formula, space group, case, functional, remark, result
pristine (-111) facet of m-HfO2, -, "surface Hf atom (bonded to 6 O, and to F of the adsorbate; 1.3 Å below the adsorbate-free surface's top heavy atom) beside reacted SiMe3F (split into C3H9Si (on O) and F (on Hf)), adsorbate coverage of 0.76 per nm²", r²SCAN on r²SCAN+rVV10 geometries, other products may be lower, "ground-state q_Bader(Hf) 2.67 e; Bader charge on core-ionised Hf, counting the hole's positive charge 2.82 e"
hexagonal La2O3, P-3m1, "Hf on La's site next to Si on La's site, charge +2, atom: Hf with 6 O at 2.08 to 2.18 Å, part of the defect", r²SCAN, -, Hf Bader charge q (ground state) 2.60 e
single Hf atom on freestanding 1H-MoTe2 monolayer with one Te vacancy in the top Te layer, -, "as-landed position, atom supplied from below", r²SCAN+rVV10, -, Hf Bader charge 1.30 e; Hirshfeld moment on Hf 0.00 μ_B; total magnetization 0.0 μ_B; shortest Hf–Mo distance d_min 2.73 Å; shortest Hf–Te distance d_min 2.98 Å
bixbyite In2O3, Ia-3, "Hf on In's site next to interstitial F, charge 0, on the In site with 6 O at 2.13 to 2.23 Å, atom: Hf with 6 O at 2.06 to 2.19 Å and 1 F at 2.10 Å, part of the defect", r²SCAN, -, Hf Bader charge q (ground state) 2.67 e
Nb4N3, No. 139, "point defect Hf_Nb, lowest-energy inequivalent site", r²SCAN, -, net Bader charge of hafnium 1.94 e; Hf magnetic moment 0 μ_B; V_rel 2.2 Å3; closest Hf-N contact 2.19 Å
"bare NiSi(010), in the setting Pnma, whose b is the shortest axis", -, "Hf atom (in HfI2; bonded to 2 I, and to 3 Si and 3 Ni of the surface) of reacted HfI4 (split into HfI2 (on Ni and Si), I (on Ni) and I (on Si)), coverage 0.89 per nm²", r²SCAN on r²SCAN+rVV10 geometries, "the thin slab distorts; the surface is metastable, as it has a lower form; other products may be lower", "ground-state q_Bader(Hf) 1.60 e; Bader charge on core-ionised Hf, counting the hole's positive charge 1.09 e; extra electrons in the adsorbate's Bader volumes with the core hole relative to the ground state (overestimate of charge transfer) 1.38"
NbN, No. 187, "vacancy-mediated migration of Hf, substituting for Nb, as a complex with a vacant Nb site", r²SCAN, -, Bader charge on Hf at the saddle point 1.99 e; μ(Hf) at the transition state 0.04 μ_B; relaxation volume at the saddle point -0.4 Å3; shortest Hf–N separation in the transition-state geometry 2.21 Å
TiN(111)/o-Hf0.5Zr0.5O2/TiN(111) capacitor with 5.6 excess O atoms/nm², -, Hf atom (bonded to 6 O at 1.91 to 2.25 Å and 1 Cl at 2.42 Å; bonded to the added Cl; 3.0 Å into the orthorhombic Hf0.5Zr0.5O2 from the electrode's outer plane that the polarization points towards) at Cl on O's site (1.5 Å into the orthorhombic Hf0.5Zr0.5O2 from the electrode's outer plane that the polarization points towards) in a stack, r²SCAN, one small model of the interface; the oxide has a head-to-head domain wall, q_Bader(Hf) in the ground state 2.62 e; number of electrons gained by the core-ionized atom in bands within ~1 eV of EF 0.84
Si, No. 194, "substitutional hafnium atom occupying the silicon site at the (0001) stacking fault of type I3 (T2), charge state 0", r²SCAN (VASP), -, "net atomic charge of Hf from Bader analysis, site nearest the fault plane 1.5 e; closest hafnium–silicon contact at the position nearest the plane of the fault 2.573 Å; distance of the Hf atom from its nominal position when occupying the site nearest the fault plane 0.04 Å; net atomic charge of Hf from Bader analysis, far from the fault 1.4 e; d_min(Hf–Si) far from the fault 2.532 Å; Hf off-site displacement (far from the fault plane) 1.04 Å"
"GaN(10-10), with one F on each top Ga and one H on each top N", -, "Hf atom (in C8H25HfN4; bonded to 4 N, and to 2 F of the surface) of reacted Hf(NMe2)4 (turned into C8H25HfN4 (with H from the slab, on F)), adsorbate coverage of 1.01 per nm²", r²SCAN on r²SCAN+rVV10 geometries, other products may be lower, "ground-state q_Bader(Hf) 2.47 e; Bader charge on core-ionised Hf, counting the hole's positive charge 2.50 e; extra electrons in the adsorbate's Bader volumes with the core hole relative to the ground state (overestimate of charge transfer) 0.14"
substitutional hafnium on an titanium site in a-Ru50Ti50, -, averaged over sites, r²SCAN, a learned potential made the glass, Hf Bader charge 1.35 e; volume of the Bader basin of Hf 13.3 Å3; μ(Hf) 0 μ_B; nearest-neighbor distance of Hf 2.57 Å
hydroxylated anatase TiO2(001) at a terminal OH coverage of 4.7 nm⁻², -, "Hf atom (bonded to 4 F, and to 3 O of the surface) of intact adsorbed HfF4, adsorbate coverage of 0.78 per nm²", r²SCAN on r²SCAN+rVV10 geometries, the real surface's full reconstruction is left out, "ground-state q_Bader(Hf) 2.74 e; Bader charge on core-ionised Hf, counting the hole's positive charge 2.94 e; extra electrons in the adsorbate's Bader volumes with the core hole relative to the ground state (overestimate of charge transfer) 0.54"